Task: estimate the r2SCAN+rVV10 result for antipolar orthorhombic (Pbca) ZrO2 doped with 12.5 cat.% Sc, charge-compensated by oxygen vacancies on 3.12% of the O sites (stress-free, one quasi-random Zr28Sc4O62 cell) (remark: not checked against measurements; the polar phase is strongly distorted).
Answer: ΔE vs. Pca2_1 -1.8 meV per formula unit

Q: What does PBEsol give for monoclinic (P21/c) ZrO2 with La on 12.5% of the cation sites and Nb on 12.5% of the cation sites (stress-free, one quasi-random Zr24La4Nb4O64 cell) (remark: not checked against measurements; the polar phase is strongly distorted)?
A: The ΔE vs. Pca2_1 is -2.1 meV per formula unit.

Q: What does PBEsol give for monoclinic (P21/c) HfO2 with Gd on 3.12% of the cation sites, Sc on 3.12% of the cation sites and compensating vacancies on 1.56% of the O sites (stress-free, one quasi-random Hf30GdScO63 cell) (remark: not checked against measurements)?
A: The ΔE vs. Pca2_1 is -54.1 meV per formula unit.

Task: estimate the r2SCAN+rVV10 result for Lu-doped monoclinic ZrO2 (P21/c) with Lu on 12.5% of cation sites and charge-compensating vacancies on 3.12% of O sites (stress-free, one quasi-random Zr28Lu4O62 cell) (remark: not checked against measurements).
Answer: ΔE vs. Pca2_1 -20.6 meV per formula unit

Task: estimate the r²SCAN result for antipolar orthorhombic (Pbca) Hf0.5Zr0.5O2 doped with 6.25 cat.% Cr, charge-compensated by oxygen vacancies on 1.56% of the O sites (stress-free, one quasi-random Hf15Zr15Cr2O63 cell) (remark: not checked against measurements).
Answer: ΔE vs. Pca2_1 -5.5 meV per formula unit

Task: estimate the HSE06 on r2SCAN+rVV10 geometries result for monoclinic (P21/c) ZrO2 with Ga on 12.5% of cation sites and F on 6.25% of anion sites (stress-free, one quasi-random Zr28Ga4O60F4 cell) (remark: not checked against measurements).
Answer: ΔE vs. Pca2_1 -51.1 meV per formula unit

Task: estimate the HSE06 on r2SCAN+rVV10 geometries result for antipolar o-HfO2 (Pbca) with Ce substituted at 18.8% of the cation sites (stress-free, one quasi-random Hf26Ce6O64 cell) (remark: not checked against measurements).
Answer: ΔE vs. Pca2_1 -0.2 meV per formula unit

Q: What does HSE06 on r2SCAN+rVV10 geometries give for monoclinic (P21/c) ZrO2 with Ga on 3.12% of the cation sites and F on 1.56% of the anion sites (stress-free, one quasi-random Zr31GaO63F cell) (remark: not checked against measurements)?
A: The ΔE vs. Pca2_1 is -61.3 meV per formula unit.

Q: What does r2SCAN+rVV10 give for Fe-doped Pbcn HfO2 (12.5 cat.% Fe) with compensating O vacancies on 3.12% of O sites (stress-free, one quasi-random Hf28Fe4O62 cell) (remark: not checked against measurements)?
A: The ΔE vs. Pca2_1 is 53.7 meV per formula unit.

Q: What does LDA give for HfO2:Sn (12.5 cat%) in the monoclinic P21/c phase (stress-free, one quasi-random Hf28Sn4O64 cell) (remark: not checked against measurements)?
A: The ΔE vs. Pca2_1 is -38.4 meV per formula unit.

Q: What does PBEsol give for ZrO2 in the monoclinic P21/c phase with cation-site fractions of 3.12% Y and 3.12% Sc and a compensating O-site vacancy fraction of 1.56% (stress-free, one quasi-random Zr30YScO63 cell) (remark: not checked against measurements)?
A: The ΔE vs. Pca2_1 is -48.2 meV per formula unit.

Task: estimate the LDA result for orthorhombic antipolar ZrO2 (space group No. 61, Pbca) containing lanthanum on 6.25% and tantalum on 6.25% of its cation sites (stress-free, one quasi-random Zr28La2Ta2O64 cell) (remark: not checked against measurements).
Answer: ΔE vs. Pca2_1 -14.1 meV per formula unit

Task: estimate the PBEsol result for ZrO2:Ga,Sc (antipolar Pbca, Ga = 3.12% of cations, Sc = 3.12% of cations, compensating V_O = 1.56% of O sites) (stress-free, one quasi-random Zr30GaScO63 cell) (remark: not checked against measurements).
Answer: ΔE vs. Pca2_1 -5.5 meV per formula unit

Task: estimate the r2SCAN+rVV10 result for monoclinic HfO2 (P21/c) alloyed with Ca and Mo at 6.25% and 6.25% of the metal sites, respectively (stress-free, one quasi-random Hf28Ca2Mo2O64 cell) (remark: not checked against measurements).
Answer: ΔE vs. Pca2_1 -30.3 meV per formula unit

Q: What does r2SCAN+rVV10 give for antipolar orthorhombic (Pbca) Hf0.5Zr0.5O2 doped with 12.5 cat.% In, charge-compensated by oxygen vacancies on 3.12% of the O sites (stress-free, one quasi-random Hf14Zr14In4O62 cell) (remark: not checked against measurements)?
A: The ΔE vs. Pca2_1 is -13.1 meV per formula unit.

Q: What does LDA give for Dy-doped tetragonal (P42/nmc) ZrO2 with Dy on 6.25% of cation sites and compensating vacancies on 1.56% of O sites (stress-free, one quasi-random Zr30Dy2O63 cell) (remark: the same calculation in r2SCAN+rVV10 missed its lab check)?
A: The ΔE vs. Pca2_1 is -22.9 meV per formula unit.

Q: What does r2SCAN+rVV10 give for Hf0.5Zr0.5O2 in the monoclinic P21/c phase with cation-site fractions of 6.25% Y and 6.25% Sc and a compensating O-site vacancy fraction of 3.12% (stress-free, one quasi-random Hf14Zr14Y2Sc2O62 cell) (remark: not checked against measurements; the polar phase is strongly distorted)?
A: The ΔE vs. Pca2_1 is -17.8 meV per formula unit.

Task: estimate the r2SCAN+rVV10 result for Gd,Si-codoped t-ZrO2 (P42/nmc) with 12.5% Gd and 6.25% Si on the cation sublattice and 3.12% of O sites vacant for charge compensation (stress-free, one quasi-random Zr26Gd4Si2O62 cell) (remark: this method missed its lab check; the polar phase is strongly distorted; the tetragonal cell is distorted, and is tetragonal only on average).
Answer: ΔE vs. Pca2_1 -67.7 meV per formula unit

Task: estimate the HSE06 on r2SCAN+rVV10 geometries result for HfO2:Gd,Si (antipolar Pbca, Gd = 6.25% of cations, Si = 3.12% of cations, compensating V_O = 1.56% of O sites) (stress-free, one quasi-random Hf29Gd2SiO63 cell) (remark: not checked against measurements).
Answer: ΔE vs. Pca2_1 -4.1 meV per formula unit

Task: estimate the r2SCAN+rVV10 result for Mo-doped antipolar o-HfO2 (Pbca) with 6.25% Mo and 3.12% compensating vacancies, both as fractions of the cation sites (stress-free, one quasi-random Hf29Mo2O64 cell) (remark: not checked against measurements).
Answer: ΔE vs. Pca2_1 -12.6 meV per formula unit

Q: What does LDA give for Hf0.5Zr0.5O2:Al,Ti (antipolar Pbca, Al = 12.5% of cations, Ti = 6.25% of cations, compensating V_O = 3.12% of O sites) (stress-free, one quasi-random Hf13Zr13Al4Ti2O62 cell) (remark: not checked against measurements; a more distorted form of the stress-free polar phase is lower)?
A: The ΔE vs. Pca2_1 is 1.8 meV per formula unit.

Q: What does HSE06 on r2SCAN+rVV10 geometries give for germanium-doped tetragonal-phase ZrO2 (P42/nmc), doping level 3.12% of cation sites (stress-free, one quasi-random Zr31GeO64 cell) (remark: the same calculation in r2SCAN+rVV10 missed its lab check)?
A: The ΔE vs. Pca2_1 is 3.6 meV per formula unit.

Task: estimate the HSE06 on r2SCAN+rVV10 geometries result for layer-doped t-ZrO2 (P42/nmc, Ge cation fraction 12.5%, adjacent cation planes parallel to the polar phase's bc plane filled in succession) (stress-free, Zr28Ge4O64 cell) (remark: the same calculation in r2SCAN+rVV10 missed its lab check).
Answer: ΔE vs. Pca2_1 11.4 meV per formula unit

Task: estimate the PBEsol result for silicon-doped tetragonal HfO2 (P42/nmc) with 6.25% of cation sites taken by Si and 1.56% of O sites empty without charge compensation (stress-free, one quasi-random Hf30Si2O63 cell) (remark: the same calculation in r2SCAN+rVV10 missed its lab check; the tetragonal cell is distorted, and is tetragonal only on average).
Answer: ΔE vs. Pca2_1 1.2 meV per formula unit

Q: What does LDA give for tetragonal (P42/nmc) ZrO2 with Lu on 18.8% of the cation sites and compensating vacancies on 4.69% of the O sites (stress-free, one quasi-random Zr26Lu6O61 cell) (remark: the same calculation in r2SCAN+rVV10 missed its lab check; the polar phase is strongly distorted; nearer to cubic than to tetragonal)?
A: The ΔE vs. Pca2_1 is -80.4 meV per formula unit.

Task: estimate the HSE06 on r2SCAN+rVV10 geometries result for tellurium-doped tetragonal-phase Hf0.5Zr0.5O2 (P42/nmc), doping level 12.5% of cation sites (stress-free, one quasi-random Hf14Zr14Te4O64 cell) (remark: the same calculation in r2SCAN+rVV10 missed its lab check; the tetragonal cell is distorted, and is tetragonal only on average).
Answer: ΔE vs. Pca2_1 56.5 meV per formula unit

Q: What does r²SCAN give for antipolar orthorhombic (Pbca) ZrO2 with Gd on 6.25% of the cation sites, Ga on 6.25% of the cation sites and compensating vacancies on 3.12% of the O sites (stress-free, one quasi-random Zr28Gd2Ga2O62 cell) (remark: not checked against measurements)?
A: The ΔE vs. Pca2_1 is 5.7 meV per formula unit.

Task: estimate the r²SCAN result for antipolar Pbca ZrO2 with a cation-site Sn fraction of 6.25% and an uncompensated O-site vacancy fraction of 3.12% (stress-free, one quasi-random Zr30Sn2O62 cell) (remark: not checked against measurements).
Answer: ΔE vs. Pca2_1 -3.5 meV per formula unit

Q: What does r²SCAN give for tetragonal Hf0.75Zr0.25O2 (P42/nmc) whose O sites are 4.69% vacant, uncompensated (stress-free, one quasi-random Hf24Zr8O61 cell) (remark: the same calculation in r2SCAN+rVV10 missed its lab check)?
A: The ΔE vs. Pca2_1 is 54.8 meV per formula unit.

Task: estimate the r2SCAN+rVV10 result for ZrO2 in the monoclinic P21/c phase with cation-site fractions of 6.25% Y and 3.12% Ti and a compensating O-site vacancy fraction of 1.56% (stress-free, one quasi-random Zr29Y2TiO63 cell) (remark: not checked against measurements).
Answer: ΔE vs. Pca2_1 -32.0 meV per formula unit

Task: estimate the HSE06 on r2SCAN+rVV10 geometries result for non-polar orthorhombic (Pbcn) HfO2 with Al on 12.5% of the cation sites and compensating vacancies on 3.12% of the O sites, with the dopants filling adjacent cation planes in turn, normal to the polar phase's b axis (stress-free, Hf28Al4O62 cell) (remark: not checked against measurements).
Answer: ΔE vs. Pca2_1 9.2 meV per formula unit

Q: What does r²SCAN give for orthorhombic antipolar HfO2 (space group No. 61, Pbca) containing gadolinium on 3.12% and niobium on 3.12% of its cation sites (stress-free, one quasi-random Hf30GdNbO64 cell) (remark: not checked against measurements)?
A: The ΔE vs. Pca2_1 is -15.7 meV per formula unit.